{"compound": "the reaction Ru(CH2CHCHCH2)(PhEt)* → Ru(cyclo[C(CHCH3)CHCHCHCHCH])(CH2CHCHCH2)* + H* on Ru(10-11)", "system": "PhEt: ethylbenzene", "method": "harmonic transition-state theory on RPBE//rev-vdW-DF2", "log10 of the fraction of gas-phase collisions with the surface that lead to reaction at 300 °C": 0.0}